When interstitial Cl in Co3Ni2 (R-3m) is calculated with r2SCAN meta-GGA, the single-atom chlorine binding energy in the host is -4.37 eV, the lattice volume expansion due to a single chlorine interstitial is 20.7 Å³ and the change in total magnetic moment of the cell on adding one Cl atom is -0.03 μ_B.